HfFeGe (space group P4/nmm) by DFT (LDA) (remark: doubtful: the average over energy may be far from the value at the Fermi level itself, and can even change the other way) -> density of states N(E) averaged over approximately E_F ± 0.4 eV 0.690 states/eV per atom
BaAg2IrF8 (space group No. 10), neutral missing fluorine atom (v_{F}) (2-fold site), 36-atom cell by hybrid DFT (HSE06) -> cell spin magnetic moment 2 Bohr magnetons, largest atomic spin magnetic moment 0.621 Bohr magnetons
Mn2Fe2Co2GaAl (space group P-4m2), neutral Mn vacancy (site 2 of 2), 32-atom cell, from the pure elements by DFT (PBEsol) (remark: doubtful) -> energy of formation 2.82 eV
ZnInPS (space group No. 160), (11-20) surface, 8.0 Å film by DFT (LDA) -> electron affinity (EA) 4.16 eV
Ga3AlPSb3 (space group Pmm2), neutral P vacancy, 32-atom cell, from the pure elements by SCAN+rVV10 (remark: doubtful: it includes the strain energy of another functional's geometry) -> energy of formation 3.35 eV
Cs2ZnSnTeSe3 (space group No. 8) by DFT (r2SCAN) -> m_h* (harmonic average over directions) 0.636 m0, G_VRH 11.17 GPa, Young's modulus (Voigt–Reuss–Hill average) 28.27 GPa, Cs2ZnSnTe4–Cs2ZnSnSe4 mixing energy (I-42m endmembers as reference) 9.185 meV/atom, ν (Hill average) 0.265, isotropic aggregate V_P 2.670 km/s
copper titanate (space group No. 2), nitrogen-on-oxygen substitution (N_{O}) (site 3 of 3), 1 in 18 by N12 -> cell spin magnetic moment 1.001 Bohr magnetons, largest atomic spin magnetic moment 0.490 Bohr magnetons
FeB-type TiSi (space group Pnma) by DFT (PBEsol) -> atomic volume 14.5 Å^3/atom
AgInSn (space group F-43m), (110) surface, 11.7 Å film by hybrid DFT (HSE06) -> E_vac − E_F 4.19 eV
MoVS3Te (space group No. 156), iodine-on-tellurium substitution (I_{Te}) (next to 3 Mo), 16.7% I by r²SCAN+rVV10 -> density of states N(E) averaged over approximately E_F ± 0.4 eV 0.318 states/eV per atom, spin polarisation of the electronic states near the Fermi level -13.66 %, cell spin magnetic moment 5.749 Bohr magnetons, largest atomic spin magnetic moment 1.195 Bohr magnetons
SrAl2Te4 (space group No. 66), selenium-on-tellurium substitution (Se_{Te}) (site 2 of 2), 1 in 24 by HSE06+SOC -> calculated widest gap in the density of states around E_F 2.063 eV, calculated HOMO-LUMO energy gap ΔE_HL 2.063 eV
Al2Ga2TeSeS2 (space group Cm) by r²SCAN+D3(BJ) -> crystallographic density D_x 3.902 g/cm³, nearest-neighbor distance averaged over all atoms 2.395 Å, a 16.36 Å, b 3.755 Å, unit-cell parameter c 6.476 Å, angle between the a and c axes of the conventional cell 96.92 °
TaN (space group P-62m) by TASK -> density of states N(E) averaged over approximately E_F ± 0.4 eV 0.087 states/eV per atom
In6P3As2Sb (space group No. 1), neutral antimony-on-phosphorus antisite (Sb_{P}) (site 3 of 3), 36-atom cell by WC -> calculated HOMO-LUMO energy gap ΔE_HL 0.050 eV
Hf5TiC3N3 (space group No. 156), oxygen-on-nitrogen substitution (O_{N}) (site 2 of 3), 1 in 9 by DFT (r2SCAN) -> a 3.217 Å, unit-cell parameter c 15.70 Å, average distance from the dopant site to its 6 nearest neighbors 2.376 Å, relative change in volume per atom 0.179 %
Nb2GaC (space group R-3m), (11-20) surface, 6.2 Å film by hybrid DFT (HSE06) -> calculated E_gap 0.00 eV